Computed values

| Formula | Space group | Method | V/N [Å³ per atom] |
|---|---|---|---|
| Ir4Sb4Te3S | R3 | PBEsol | 21.1 |